Calculated properties

Gd$_2$GeO$_5$ [C2/c, No. 15] by r²SCAN → √⟨u²⟩ per Cartesian component for Gd at 298 K 0.075 angstrom, √⟨u²⟩ per Cartesian component for Ge at 298 K 0.070 angstrom, √⟨u²⟩ per Cartesian component for O at 298 K 0.098 angstrom
Al$_2$O$_{10}$Rb$_2$Si$_3$ [Fdd2, No. 43] by r²SCAN → √⟨u²⟩ per Cartesian component for Rb at 298 K 0.177 angstrom, √⟨u²⟩ per Cartesian component for Al at 298 K 0.088 angstrom, √⟨u²⟩ per Cartesian component for Si at 298 K 0.087 angstrom, √⟨u²⟩ per Cartesian component for O at 298 K 0.118 angstrom
Ca$_2$SiO$_4$ (dicalcium silicate) [P2$_1$/c, No. 14] by r²SCAN → √⟨u²⟩ per Cartesian component for Ca at 298 K 0.081 angstrom, √⟨u²⟩ per Cartesian component for Si at 298 K 0.070 angstrom, √⟨u²⟩ per Cartesian component for O at 298 K 0.090 angstrom
CuPt$_2$S$_4$ [P2/m, No. 10] by r²SCAN → √⟨u²⟩ per Cartesian component for Cu at 298 K 0.109 angstrom, √⟨u²⟩ per Cartesian component for Pt at 298 K 0.065 angstrom, √⟨u²⟩ per Cartesian component for S at 298 K 0.075 angstrom
GeSr$_3$Te$_4$ [Pmn2$_1$, No. 31] by r²SCAN+rVV10 → √⟨u²⟩ per Cartesian component for Sr at 298 K 0.116 angstrom, √⟨u²⟩ per Cartesian component for Ge at 298 K 0.172 angstrom, √⟨u²⟩ per Cartesian component for Te at 298 K 0.120 angstrom
Hf(SO$_4$)$_2$ (hafnium(IV) sulfate) [Pnma, No. 62] by r²SCAN → √⟨u²⟩ per Cartesian component for Hf at 298 K 0.066 angstrom, √⟨u²⟩ per Cartesian component for S at 298 K 0.070 angstrom, √⟨u²⟩ per Cartesian component for O at 298 K 0.112 angstrom
Rb3K3HgF8 [R-3m] by r²SCAN → √⟨u²⟩ per Cartesian component for Rb at 298 K 0.144 angstrom, √⟨u²⟩ per Cartesian component for K at 298 K 0.139 angstrom, √⟨u²⟩ per Cartesian component for Hg at 298 K 0.120 angstrom, √⟨u²⟩ per Cartesian component for F at 298 K 0.143 angstrom
RuS$_2$ (ruthenium disulfide) [Pnnm, No. 58] by r²SCAN → √⟨u²⟩ per Cartesian component for Ru at 298 K 0.049 angstrom, √⟨u²⟩ per Cartesian component for S at 298 K 0.057 angstrom
WMoSe4 [P-6m2] by r²SCAN+rVV10 → √⟨u²⟩ per Cartesian component for W at 298 K 0.066 angstrom, √⟨u²⟩ per Cartesian component for Mo at 298 K 0.067 angstrom, √⟨u²⟩ per Cartesian component for Se at 298 K 0.075 angstrom
AsNdOZn [P4/nmm, No. 129] by r²SCAN → √⟨u²⟩ per Cartesian component for Nd at 298 K 0.077 angstrom, √⟨u²⟩ per Cartesian component for Zn at 298 K 0.107 angstrom, √⟨u²⟩ per Cartesian component for As at 298 K 0.091 angstrom, √⟨u²⟩ per Cartesian component for O at 298 K 0.082 angstrom
BeN$_2$Sn [I$\bar{4}$2d, No. 122] by r²SCAN → √⟨u²⟩ per Cartesian component for Be at 298 K 0.073 angstrom, √⟨u²⟩ per Cartesian component for Sn at 298 K 0.059 angstrom, √⟨u²⟩ per Cartesian component for N at 298 K 0.065 angstrom
La$_2$MnS$_6$Ti [P2$_1$/c, No. 14] by r²SCAN → √⟨u²⟩ per Cartesian component for La at 298 K 0.103 angstrom, √⟨u²⟩ per Cartesian component for Mn at 298 K 0.110 angstrom, √⟨u²⟩ per Cartesian component for Ti at 298 K 0.107 angstrom, √⟨u²⟩ per Cartesian component for S at 298 K 0.097 angstrom